DFT results

| Formula | System | Theory | Remark | Result |
|---|---|---|---|---|
| Hf(OMe)4 adsorbed on dried amorphous SiO2, with strained, exposed Si and 1.4 free OH per nm² | coverage 0.69 per nm², intact | HSE06-D3//r2SCAN+rVV10 | the same calculation in r2SCAN+rVV10 missed its lab check; one small patch, and a learned potential made the glass; counts from the monomer, though the vapour can be largely dimers; the surface is metastable, as it has a lower form; at best metastable, as a reacted form is lower in r2SCAN+rVV10 | E_ad (negative values indicate attraction to the surface) -3.01 eV |
| HCOOH on Ru(0001) precovered with 1.3 ethylbenzene molecules per nm² | 1.59 nm² cell, PhEt: ethylbenzene | RPBE//rev-vdW-DF2 | the same calculation in rev-vdW-DF2 missed its lab check on clean surfaces | adsorption energy, with more negative values meaning stronger binding -0.03 eV |